Simulation summary

Compound; Symmetry; Case; Theory; Remark; Result
SiCl2F2_ad → SiCl2F_ad + F_ad on TiSi2(021) (C49 phase, Si termination, axes b > c > a); -; -; RPBE//rev-vdW-DF2; the reactant is unbound in this method, so this means little; forward activation barrier from the adsorbed reactant 1.15 eV
reaction of aqueous HF2⁻ with the arsenic-doped oxide model cluster Si(OH)3-OAs(OH)2 that breaks the Si–O bond; -; 3 additional explicit water molecules, 1 M etchant, associative mechanism; ωB97M-V/SMD//B3LYP-D4; this method missed its lab check; "effective activation Gibbs energy at 25 °C (maximum rise above the lowest preceding minimum, reactants included) 52.2 kJ mol⁻¹; common logarithm of the transition-state theory (TST) rate per bond per second in 1 molar etchant at 25 °C 3.6; Eyring log(k_2/M⁻¹ s⁻¹) per bond at 25 °C and infinite dilution 3.6"
pair of neutral C and Rb atoms in vacuum; -; most stable electronic state found, plus sign indicates excess positive charge on the Rb side; scalar-relativistic r²SCAN; -; "μ at 0.9 Å separation 2.46 D; μ at 1 Å separation 3.34 D; μ at 1.1 Å separation 4.15 D; μ at 1.2 Å separation 4.81 D; μ at 1.3 Å separation 5.27 D; μ at 1.4 Å separation 5.57 D"
CF2O adsorbed on Rh(111); -; -; detailed balance with unit sticking on r²SCAN+rVV10//rev-vdW-DF2; "the same calculation in rev-vdW-DF2 missed its lab check on binding energies; the slab's lower magnetic state isn't used"; "log10 k_des (s⁻¹) at 200 °C 8.1; log10 k_des (s⁻¹) at 300 °C 9.7; log10 k_des (s⁻¹) at 400 °C 10.7"
reaction Ti(N(CH3)2)2Cl2* → Ti(N(CH3)2)2Cl* + Cl* on Al-terminated Al3Ti(110); -; -; harmonic transition-state theory on r²SCAN+rVV10//rev-vdW-DF2; "the same calculation in rev-vdW-DF2 missed its lab check on barriers; may include the slab's own magnetism"; "log10 k_fwd (s⁻¹) at 200 °C 8.1; log10 k_fwd (s⁻¹) at 300 °C 9.0; log10 k_fwd (s⁻¹) at 400 °C 9.6; log10 of the site-normalized backward rate constant in s⁻¹ at unit coverages, 300 °C 8.4; common logarithm of the reaction probability per molecule striking the surface from the gas at 300 °C 0.0"
amorphous Si3N4 with 4.3 NH2 and 4.3 NH per nm²; -; "reaction N-H* + RuCp2 → N-Ru(C5H5)* + CpH (RuCp2 = bis(cyclopentadienyl)ruthenium) at a full inhibitor layer of acetylacetone (enol) (bound by Hacac + NH2* → C5H7O2* + NH3; 3.4 per nm²), 1.16 nm² cell, gas at 10 Pa"; transition-state theory on rev-vdW-DF2//r²SCAN+rVV10; "not checked against measurements; from a constrained structure, not a true saddle; its edge-sharing tetrahedra may be unusually reactive; one patch of a glass that a learned potential made; the slab has a lower form; with estimated vibrations"; "E_a(from adsorbed state, 250 °C) in the Arrhenius rate law 6.17 eV; log10 of the first-order rate constant for reaction of the adsorbed species, in s⁻¹, at 250 °C -47.7; log10 of the reaction probability per surface collision at 250 °C -59.8"
electron-impact cracking of Mo(C4H6)(CO)2 gas to Mo(C4H6)(CO)⁺ + CO + 2e⁻; -; ligand: butadiene; ωB97M-V//ωB97X-D3(BJ); "not checked against measurements; far from the other functionals; a ground state's spin is unsure"; thermochemical threshold at 0 K 8.27 eV
gas-phase dissociative electron attachment e⁻ + EtCpH → C7H9 (SMILES C[CH]C1=CC=CC1) + H⁻; -; parent molecule: 1-ethylcyclopentadiene; ωB97M-V//ωB97X-D3(BJ); not checked against measurements; thermochemical threshold at 0 K 2.58 eV
gas-phase dissociative electron attachment e⁻ + ZnMe(StBu) → Zn(StBu) + CH3⁻; -; -; B2GP-PLYP-D3(BJ)//ωB97X-D3(BJ); not checked against measurements; thermochemical threshold at 0 K 3.09 eV
otherwise H-covered Si(001)-2×1 with rebonded SB steps; -; reaction BCl3(g) → BCl2* + Cl* (dissociative adsorption) at two neighbouring rebonded atoms at a step's foot (bare Si and bare Si), 4.73 nm² cell; ωB97M-V//r²SCAN+rVV10; not checked against measurements; reaction energy ΔE, separated reactants → product -3.01 eV
Si at the coincidence interface of Cu(111) with Ta-terminated WC-type TaN(0001); -; substituting for Cu 1.1 Å from the interface plane, one solute atom per 0.66 nm², matched at 4:3 surface cells, rotated by 30°, TaN strained by -0.6% and -0.6%; DFT (r2SCAN); "not checked against measurements; an idealized interface, with no sites tried inside the TaN"; E_seg vs. substitutional solute in bulk Cu (E_seg < 0: segregation favored) -0.58 eV
gas-phase dissociation EtCpH → EtCp + H; -; parent molecule: 1-ethylcyclopentadiene; PBE0-D3(BJ)//ωB97X-D3(BJ); not checked against measurements; D_0 3.27 eV
V; Im-3m; slip by 1/2[1-11] on (110), under 2% compressive biaxial strain in the plane; DFT (r2SCAN); not checked against measurements; "γ_us (normal relaxation only) 682 mJ/m²; normalized displacement at the GSFE curve maximum, with atoms relaxed only normal to the fault plane 0.5; theoretical shear strength from the maximum slope of the γ-surface slip path, with relaxation only perpendicular to the slip plane 8.37 GPa"
bare Ru(0001) following fluorine adsorption, 15.9 × 10¹⁴ cm⁻² F added; -; periodic surface cell, 0.76 nm² in area; r²SCAN+rVV10; -; "Q_Bader (mean, before modification) of surface Ru that ends up bonded to 3 added F -0.06 e; q_Ru from Bader analysis, averaged over surface Ru with 3 bonded added F, after modification 0.57 e; average initial length of the Ru–Ru back bonds left unbroken by the modification, for surface Ru atoms that bond to 3 added F 2.656 Å; mean bond distance from surface Ru carrying 3 added F to its back-bonded Ru neighbors, intact bonds, after modification 2.654 Å"
aqueous deprotonation reaction [Ni(OH)(H2O)5]⁺ → [Ni(OH)2(H2O)4] + H⁺; -; -; ωB97M-V/C-PCM//B3LYP-D4 with no outer waters and a literature proton hydration energy; the same calculation in ωB97M-V/SMD missed its lab check; pKa value at 25 °C 13.3
a single Ta adatom on graphene; -; unreacted with the surface; rev-vdW-DF2; the same calculation in r2SCAN+rVV10 missed its lab check; E_b = E_slab + E_atom − E_slab+atom 1.66 eV
pristine Pt(111); -; "reaction [C2H3O2]* + MoCl5 → Cl* + [C2H3O2]MoCl4* at a full inhibitor layer of acetic acid (bound by AcOH → C2H3O2* + ½ H2; 7.2 per nm²), less one molecule per cell,, 1.67 nm² surface unit cell, gas-phase pressure of 10 Pa"; transition-state theory on r²SCAN+rVV10; "not checked against measurements; a product has no bond to the surface, and might desorb; each molecule is taken to wait as the bound ion; the adsorbed precursor is ionized, so this holds only at about one per cell; the product can fall back, so it assumes a further step that takes 1 s; with estimated vibrations"; "log10(net TOF / s⁻¹) at 250 °C, without competing reactions -0.2; log10(net TOF / s⁻¹) at 400 °C, without competing reactions -1.8; log10(net TOF / s⁻¹) at 550 °C, without competing reactions -3.9"
aqueous deprotonation reaction [BiCl2(H2O)6]⁺ → [BiCl2(OH)(H2O)2] + H⁺ + 3 H2O; -; -; ωB97M-V/SMD//B3LYP-D4 with 12 explicit outer waters; "this method missed its lab check; the method's mean absolute error on like measurements is 1.6 log units"; "pKa value at 25 °C 0.9; standard Gibbs energy of reaction (Δ_rG°) at 25 °C 5.2 kJ mol⁻¹"
a-In–Ga–Zn–O with cation ratio In:Ga:Zn = 2:1:1; -; Ga atom (bonded to 4 O at 1.82 to 1.91 Å) (the higher in coupling of 2 such), quenched structure 1, no defects; LAK on r²SCAN geometries; "such values missed their lab check; a learned potential made the glass"; ⁷¹Ga quadrupolar coupling constant C_Q 20.7 MHz
aminated m-HfO2(001) surface with bridging NH2 and bridging OH coverages of 3.8 and 3.8 nm⁻², respectively; -; C atom (bonded to 2 C and N) of intact adsorbed aniline, adsorption density 0.95 nm⁻²; HSE06 ΔSCF on r²SCAN+rVV10 geometries; "its lab check passed, but had no case like this; the surface is metastable, as it has a lower form"; C 1s core-level binding energy (CLBE, from the surface's pre-adsorption vacuum level, aligned to one measured peak) 290.74 eV
gallium antimonide; #216; interstitial H atom at an intrinsic stacking fault (ISF) on (111), charge state +1; DFT (r2SCAN); -; "Q_Bader(H), lowest-energy fault site -0.38 e; d_min(H–X) at the minimum-energy site in the fault, X = any neighbouring atom 1.769 Å; QTAIM charge of H at a site remote from the fault -0.38 e; shortest interatomic distance to H at a site far from the fault 1.768 Å"
gas-phase reaction TiBr4 + NH3 → TiBr3(NH2) + HBr; -; -; transition-state theory on r²SCAN-D4//PBE0-D3(BJ); "not checked against measurements; the saddle lies below the separated products; the barrier from the reactants' complex may be much higher"; "common logarithm of the pseudo-unimolecular rate constant in s⁻¹ at 200 °C with the co-reactant at 100 Pa -4.1; common logarithm of the pseudo-unimolecular rate constant in s⁻¹ at 300 °C with the co-reactant at 100 Pa -2.8; common logarithm of the pseudo-unimolecular rate constant in s⁻¹ at 400 °C with the co-reactant at 100 Pa -1.9"
CH3O* → HCHO* + H* on the Ni/Si-terminated NiSi(010) surface (lattice parameters b < a < c); -; -; optB88-vdW//rev-vdW-DF2; the same calculation in rev-vdW-DF2 missed its lab check; forward activation barrier from the adsorbed reactant 1.25 eV
amorphous Al2O3 surface bearing 7.2 OH groups per nm²; -; "bis(tert-butylimido)bis(dimethylamido)molybdenum adsorbed on a full inhibitor layer of ethanol (bound by EtOH + OH* → C2H5O* + H2O; 5.4 per nm²), less one molecule per cell,, 1.11 nm² surface unit cell, gas-phase pressure of 10 Pa"; transition-state theory on rev-vdW-DF2//r²SCAN+rVV10; "not checked against measurements; crowded by its periodic images; one patch of a glass that a learned potential made; the slab has a lower form; with estimated vibrations"; log10 of the equilibrium fractional coverage by the intact molecule at 250 °C, ignoring reactions -8.1
near-interfacial V_O in an amorphous HfO2/In3GaZn2O8 bilayer, both layers amorphous; -; within a-HfO2, 4.4 Å beyond interface 1, first shell of 3 Hf; hybrid DFT (HSE06); "one site in one model; the defect moves or rebonds away from this site"; "total spin moment in charge state +2 0.00 μ_B; closest Hf–Hf distance across the vacancy at charge +2 3.15 Å"
acid dissociation [CoCl2(H2O)4] ⇌ [CoCl2(OH)(H2O)2]⁻ + H2O + H⁺ in aqueous solution; -; -; ωB97M-V/SMD//B3LYP-D4 with 12 explicit outer waters; "this method missed its lab check; the method's mean absolute error on like measurements is 1.6 log units"; "pKa value at 25 °C 10.4; standard Gibbs energy of reaction (Δ_rG°) at 25 °C 59.5 kJ mol⁻¹"
amorphous SiO2 bearing 4.1 OH groups per square nanometer; -; "Si atom (in C4H11O2Si; bonded to 2 O and C, and to O of the surface) of the adsorbed product of the step O-Si(nPr)(OMe)2* + H2O → O-Si(nPr)(OH)(OMe)* + MeOH (earlier: Si(nPr)(OMe)3 binds at O-H and loses OMe as MeOH), adsorption density 0.69 nm⁻²"; PBEsol ΔSCF on r²SCAN+rVV10 geometries; "its lab check passed, but had no case like this; one small patch, and a learned potential made the glass; the surface is metastable, as it has a lower form; the product may have lower forms"; "Si 2p3/2 core-level binding energy (CLBE, from the surface's pre-adsorption vacuum level, aligned to one measured peak) 107.32 eV; Si 2p3/2 binding energy shift relative to the substrate peak -1.27 eV"
amorphous InGaZnO4 (cooled at 3 K/ps); -; "In atom (neighbours O at 2.07, 2.19, 2.22, 2.29 and 2.38 Å; nearest metal Ga at 2.84 Å; 1.95 Å from the defect) with the most spin in its sphere at an O vacancy (charge +1; the missing O was bonded to 1 In, 1 Ga and 1 Zn; nearest metals Ga at 1.6 Å, Zn at 1.8 Å, In at 2.0 Å, Zn at 3.4 Å and In at 3.4 Å)"; LAK on r²SCAN geometries; "not checked against measurements; a learned potential made the glass; the isotropic part lacks core polarization; this form is never the stable one in HSE06"; "¹¹⁵In isotropic hyperfine coupling constant 2353 MHz; ¹¹⁵In A-tensor principal value (smallest by absolute value) 2289 MHz; principal value of A(¹¹⁵In) with the second-largest magnitude 2292 MHz; largest-magnitude principal value of the ¹¹⁵In hyperfine tensor 2479 MHz"
one N atom replacing one O atom in amorphous Ga-Zn oxide (Ga:Zn atomic ratio 1:5); -; at an O site with original Zn–O bond lengths of 1.93, 1.95, 1.95 and 2.02 Å; DD-PBE0; "a learned potential made the glass; not checked against measurements, and a related check on crystals missed; one site in one model"; "E_CBM - E(+/-) 1.79 eV; E(+/-) - E_VBM 1.77 eV"
bare RuAl(110); -; Al atom (bonded to O and 2 C, and to 2 Ru of the surface) of intact adsorbed AlMe2(OiPr), coverage 1.00 per nm²; RPBE ΔSCF on r²SCAN+rVV10 geometries; "not checked against measurements; at best metastable, as a reacted form is lower"; core-level Al 2p3/2 binding-energy shift (relative to Al bonded to O and 2 C in gaseous AlMe2(OiPr), after adding the adsorbate-free surface's work function) -2.02 eV
Ga2O3 in the amorphous state; -; "Ga atom (bonded to 4 O; 2.57 Å from the defect) at interstitial H (charge -1; as H on metal; nearest metals Ga at 1.7 Å, Ga at 1.8 Å, Ga at 2.6 Å, Ga at 3.2 Å and Ga at 3.4 Å)"; DFT (r2SCAN); "such values missed their lab check; a learned potential made the glass; usually not the lowest form at this charge"; "⁷¹Ga quadrupolar coupling constant C_Q -16.2 MHz; electric field gradient asymmetry parameter 0.47"
Ga-substituted polar orthorhombic Hf0.5Zr0.5O2 with Ga on 6.25% of cation sites and 1.56% of the O sites vacant to compensate it; -; (001)-oriented film at -1% epitaxial strain, biaxial, one Hf15Zr15Ga2O63 special quasirandom structure, uniform switching through the t-phase; HSE06 on r²SCAN+rVV10 geometries; not checked against measurements; ΔE_sw (switching barrier) 46.1 meV per formula unit